With ωB97M(2)//PBE0-D3(BJ), we obtain for the gas-phase reaction Rh(EtCp)(chd) → Rh(chd) + EtCp (chd: 1,3-cyclohexadiene) (remark: not checked against measurements; far from the other functionals; a structure keeps a stray imaginary mode) a ΔH_298K of reaction of 488.2 kJ/mol.

Calculations on the gas-phase reaction CH3NC(CH3)NCO → CH3C(N)NCO + CH3 with RPBE//PBE0-D3(BJ) (remark: not checked against measurements) yield a ΔH_298K of reaction of 296.9 kJ/mol.

With r2SCAN-D4//ωB97X-D3(BJ), we obtain for the gas-phase protolysis Ir(acac)(CO)2 + HCOOH → Ir(HCOO)(CO)2 + Hacac (Hacac: acetylacetone (enol), acac: acetylacetonate) (remark: the same calculation in ωB97M-V missed its lab check on transition metals' reaction enthalpies) a 298 K reaction enthalpy of 50.3 kJ/mol.

Calculations on the gas-phase reaction Ti(NEtMe)4 + H2S → Ti(NEtMe)3(SH) + HNEtMe with ωB97M-V//PBE0-D3(BJ) (remark: not checked against measurements) yield a ΔH_298K for the reaction of -40.6 kJ/mol, a ΔGr at 298 K and 1 bar of -49 kJ/mol, a ΔGr at 500 K and 1 bar of -57 kJ/mol and a ΔGr at 700 K and 1 bar of -64 kJ/mol.

Calculations on the gas-phase reaction CoCp(chd) + H2 → CoH(chd) + CpH (chd: 1,3-cyclohexadiene) with ωB97M(2)//PBE0-D3(BJ) (remark: not checked against measurements; far from the other functionals) yield a ΔH_298K for the reaction of 395.6 kJ/mol.

With PBE0-D3(BJ)//ωB97X-D3(BJ), we obtain for the gas-phase abstraction NbH3Cp2 + H → NbH2Cp2 + H2 (remark: the same calculation in ωB97M-V missed its lab check on transition metals' reaction enthalpies) a 298 K reaction enthalpy of -168.4 kJ/mol.

Calculations on the gas-phase protolysis MoOCl3 + CH3OH → MoO(CH3O)Cl2 + HCl with CCSD(T)//ωB97X-D3(BJ) (remark: the same calculation in ωB97M-V missed its lab check on transition metals' reaction enthalpies) yield a 298 K reaction enthalpy of -2.7 kJ/mol.

With r2SCAN-D4//PBE0-D3(BJ), we obtain for the gas-phase reaction ZrCp2(OtBu)2 → ZrCp2(OH)(OtBu) + Me2C=CH2 (remark: not checked against measurements) a ΔH_298K for the reaction of 72.0 kJ/mol.

With ωB97M(2)//PBE0-D3(BJ), we obtain for the gas-phase reaction SiH3(NiPr2) + H2O → SiH3(OH) + HNiPr2 (remark: not checked against measurements) a ΔH_298K for the reaction of -45.1 kJ/mol.

Calculations on the gas-phase reaction ZnMe(OiPr) → ZnHMe + Me2CO with r2SCAN-D4//PBE0-D3(BJ) (remark: not checked against measurements) yield a ΔH_298K for the reaction of 93.2 kJ/mol.

Calculations on the gas-phase reaction InMe2(OiPr) + NH3 → InMe(NH2)(OiPr) + CH4 with ωB97M(2)//PBE0-D3(BJ) (remark: not checked against measurements) yield a ΔH_298K for the reaction of -32.7 kJ/mol.

Calculations on the gas-phase reaction RuI3 → RuI2 + I with optB88-vdW//PBE0-D3(BJ) (remark: not checked against measurements; spin-orbit coupling is treated only roughly) yield a ΔH_298K of reaction of 214.7 kJ/mol.

With ωB97M-V//ωB97X-D3(BJ), we obtain for the gas-phase reaction Hf(CH3O)(MeCp)2(CH3) + SiH3OH → Hf(OSiH3)(CH3O)(MeCp)2 + CH4 (second reactant: a molecular model of a lone silanol, in its smallest model; surface modeled: silica) (remark: not checked against measurements) a 298 K reaction enthalpy of -179.5 kJ/mol, a Gibbs free energy of reaction at 100 °C and 1 bar of -167.2 kJ/mol, a Gibbs free energy of reaction at 200 °C and 1 bar of -162.9 kJ/mol, a Gibbs free energy of reaction at 300 °C and 1 bar of -158.2 kJ/mol and a Gibbs free energy of reaction at 400 °C and 1 bar of -153.3 kJ/mol.

With ωB97M-V//ωB97X-D3(BJ), we obtain for the abstraction reaction SiH3N(CH3)2 + O → SiH2N(CH3)2 + OH in the gas phase a 298 K reaction enthalpy of -55.0 kJ/mol, a Gibbs free energy of reaction at 100 °C and 1 bar of -63.6 kJ/mol, a Gibbs free energy of reaction at 200 °C and 1 bar of -66.2 kJ/mol, a Gibbs free energy of reaction at 300 °C and 1 bar of -68.8 kJ/mol and a Gibbs free energy of reaction at 400 °C and 1 bar of -71.4 kJ/mol.

Calculations on the gas-phase formation of IrCl2I and HCl from IrCl3 and HI by protonolysis with ωB97M-V//ωB97X-D3(BJ) (remark: this method missed its lab check on transition metals' reaction enthalpies; strong spin-orbit coupling is left out) yield a 298 K reaction enthalpy of -51.8 kJ/mol, a Gibbs free energy of reaction at 100 °C and 1 bar of -50.3 kJ/mol, a Gibbs free energy of reaction at 200 °C and 1 bar of -49.8 kJ/mol, a Gibbs free energy of reaction at 300 °C and 1 bar of -49.3 kJ/mol and a Gibbs free energy of reaction at 400 °C and 1 bar of -48.8 kJ/mol.

With ωB97M-V//ωB97X-D3(BJ), we obtain for gas-phase ligand exchange between Rh(CH2CHCH2)3 and Al(CH3)3 to form Rh(CH2CHCH2)2(CH3) and Al(CH2CHCH2)(CH3)2 (remark: not checked against measurements) a 298 K reaction enthalpy of 72.6 kJ/mol, a Gibbs free energy of reaction at 100 °C and 1 bar of 65.7 kJ/mol, a Gibbs free energy of reaction at 200 °C and 1 bar of 63.6 kJ/mol, a Gibbs free energy of reaction at 300 °C and 1 bar of 61.5 kJ/mol and a Gibbs free energy of reaction at 400 °C and 1 bar of 59.3 kJ/mol.

With rev-vdW-DF2//PBE0-D3(BJ), we obtain for the gas-phase reaction Al(CH3)BrCl → AlCl + CH3Br (remark: not checked against measurements) a ΔH_298K of reaction of 257.9 kJ/mol.

Calculations on the gas-phase reaction Si(CH3)3(OCH3) + cyclo[CH2SiH2CH2SiH2] → Si(CH3)3(CH2SiH2CH2SiH2OCH3) (second reactant: a molecular model of a carbosilane ring of two Si; surface modeled: a low-k organosilicate) with PW6B95-D3(BJ)//ωB97X-D3(BJ) (remark: not checked against measurements) yield a 298 K reaction enthalpy of -80.2 kJ/mol.

With CCSD(T)//PBE0-D3(BJ), we obtain for the gas-phase reaction BH2I → BH2 + I (remark: not checked against measurements) a ΔH_298K of reaction of 359.8 kJ/mol.

With CCSD(T)//ωB97X-D3(BJ), we obtain for the gas-phase addition reaction of MoOCl4 with SiH2Cl2 giving Mo(SiH2ClO)Cl5 (remark: not checked against measurements) a 298 K reaction enthalpy of 64.9 kJ/mol.

Calculations on the gas-phase reaction Ge(dmamp)2 + NH3 → Ge(NH2)(dmamp) + Hdmamp (dmamp: 1-dimethylamino-2-methyl-2-propoxo) with PBE0-D3(BJ) (remark: not checked against measurements) yield a ΔH_298K for the reaction of 60.1 kJ/mol and a ΔS_rxn at 298 K and 1 bar of 59 J/(mol K).

With PBE0-D3(BJ)//ωB97X-D3(BJ), we obtain for the gas-phase oxidative addition CoCp(CO) + SiH2Cl2 → CoH(SiHCl2)Cp(CO) (remark: the same calculation in ωB97M-V missed its lab check on transition metals' reaction enthalpies) a 298 K reaction enthalpy of -94.0 kJ/mol.

With r2SCAN-D4//PBE0-D3(BJ), we obtain for the gas-phase reaction SbH3 + H2O → SbH2(OH) + H2 (remark: not checked against measurements) a ΔH_298K for the reaction of 13.0 kJ/mol.

Calculations on the gas-phase reaction Si(OCH3)3(CH2CH2CH3) + SiH(NH2)3 → SiH(OCH3)2(CH2CH2CH3) + Si(NH2)3(OCH3) (second reactant: a molecular model of a hydride on nitride; surface modeled: silicon nitride) with r2SCAN-D4//ωB97X-D3(BJ) (remark: not checked against measurements) yield a 298 K reaction enthalpy of 1.2 kJ/mol.